Computed values

At the r²SCAN+rVV10 level, the etch step (*Ge)2(*GeF)SiF + HF(g) → (*Ge)(*GeF)SiF2 + *GeH (HF breaking the Si-Ge back bond; Ge in place of three of the site's Si neighbours) on Si(100)-(2×1), with one F on each dimer atom (1.18 nm² cell) shows a zero-point contribution to the activation barrier measured from the adsorbed reactant of -0.08 eV, a ΔZPE (separated reactants → TS) of -0.03 eV, a ΔE_ZPE of adsorption into the pre-reaction state of 0.05 eV and a change in zero-point energy from the separated reactants to the product of 0.02 eV.
According to r²SCAN+rVV10, the reaction O-SiHMe2* + H → O-SiHMe(CH2)* + H2 (hydrogen abstraction by a radical; following O-H* + SiH2Me2 → O-SiHMe2* + H2; the grafted Si is bonded to one O of the surface) on (101)-oriented alpha-cristobalite SiO2 with a silanol number of 4.9 OH/nm2 (all single silanols) (1.63 nm² supercell) has a zero-point vibrational energy (ZPVE) correction to the barrier from the adsorbed state of -0.08 eV, a ΔZPE (separated reactants → transition state) of -0.06 eV and a ZPE correction to the reaction energy from separated reactants to separated products of -0.08 eV.